First-principles data

- rutile (titanium dioxide), Ga atom occupying a Ti lattice site (Ga_Ti), charge +1, spin 1, about Cs symmetry, nucleus: Ti with 6 O at 1.83 to 2.13 Å, 2.12 Å from the atom with the most spin: HSE06 hybrid DFT principal ⁴⁷Ti hyperfine value (smallest in size) 3.10 MHz, principal ⁴⁷Ti hyperfine value (middle in size) 3.29 MHz, principal ⁴⁷Ti hyperfine value (largest in size) 3.34 MHz, core-polarization part of the isotropic ⁴⁷Ti hyperfine coupling -0.89 MHz